Computed values

| formula | space group | method | formation energy [eV per atom] |
|---|---|---|---|
| sodium zinc aluminum nitride NaZnAlN₂ | #14 | r2SCAN meta-GGA | -0.73 |
| AgInS2 | P3m1 | r2SCAN meta-GGA | -0.55 |